{"formula": "MgO8Ti4", "sg": "F-43m, cubic", "xc": "r2SCAN+U", "magnetic moment per atom [μB per atom]": 0.00}
{"formula": "AgCuIn", "sg": "Ima2, orthorhombic", "xc": "r²SCAN", "atomic volume [Å^3/atom]": 17.2}
{"formula": "Ca3GaPt3", "sg": "Cmcm, orthorhombic", "xc": "r²SCAN", "atomic volume [Å^3/atom]": 21.9}
{"formula": "Au8InSb4", "sg": "P-1, triclinic", "case": "121Sb Mössbauer resonance", "xc": "r²SCAN", "⟨δ⟩ relative to InSb [mm/s]": -2.00}